Simulation summary

defect chalcopyrite zinc indium telluride was studied in r2SCAN meta-GGA, where its volume equals 34.3 Å³/atom.